DFT results

PNO (Cc), biaxially strained by +1% in the (001) plane by HSE06 => longest distance from N to its first shell of neighbours 1.551 Å, strain normal to the (001) plane -0.550 %
Co4Ni (I4/m) by HSE06 (remark: doubtful: the cell isn't fully relaxed) => density of states within about 0.4 eV of the Fermi level 0.400 states/eV per atom, spin polarisation near the Fermi level -48.59 %, largest spin moment on one atom 2.072 μB
GaAsSSe3 (P1) by GGA-PBEsol => energy of formation -0.20 eV/atom
Co2ZnSi2 (P4/mbm) by r²SCAN => density of states within about 0.2 eV of the Fermi level 0.315 states/eV per atom